Calculated properties

| Formula | Symmetry | Method | Hill shear modulus [GPa] | Isotropic Young's modulus in the Voigt–Reuss–Hill (VRH) scheme [GPa] | C11 [GPa] | C12 [GPa] | C13 [GPa] | C33 [GPa] |
|---|---|---|---|---|---|---|---|---|
| AgSn$_{2}$Sb | R$\bar{3}$m | PET-OMat-S (machine-learned potential) | 16.74 | 44.50 | 68.28 | 28.89 | 35.50 | 55.66 |